crystal	space group	system	functional	remark	result
B2 RuTi	Pm-3m	(110) surface, 8.7 Å film	GGA-PBE	-	electronic density of states near the Fermi level (within about 0.2 eV) 0.723 states/eV per atom
titanium dioxide (TiO2)	-	slab cut parallel to the (110) plane, t ≈ 10 Å, outermost O atoms replaced with S	GGA-PBE	-	electronic density of states near the Fermi level (within about 0.2 eV) 0.153 states/eV per atom; spin polarization near the Fermi level 33.06 %; largest local magnetic moment (spin contribution) 0.315 μ_B
ε-Cu3Sn	Pmmn	-	r²SCAN	-	electronic density of states near the Fermi level (within about 0.2 eV) 0.249 states/eV per atom
manganese diboride (MnB2)	P6/mmm	(11-20) face, 4.5 Å thick film	GGA-PBE	not the ground state	electronic density of states near the Fermi level (within about 0.2 eV) 0.472 states/eV per atom; spin polarization near the Fermi level -17.78 %; largest local magnetic moment (spin contribution) 2.236 μ_B
NiCu2Al3(10-10) surface	P-3m1	7.1 Å thick film	GGA-PBEsol	-	electronic density of states near the Fermi level (within about 0.2 eV) 0.361 states/eV per atom
nickel disilicide (NiSi2)	Fm-3m	(111) face, 12.4 Å thick film	vdW-DF-cx	-	electronic density of states near the Fermi level (within about 0.2 eV) 0.329 states/eV per atom
indium bismuthide (InBi)	P4/nmm	(001) face, 4.9 Å thick film	revPBE	doubtful	electronic density of states near the Fermi level (within about 0.2 eV) 0.261 states/eV per atom
NbMoAs4(100) surface	C2/m	8.4 Å thick film	GGA-PBEsol	-	electronic density of states near the Fermi level (within about 0.2 eV) 0.694 states/eV per atom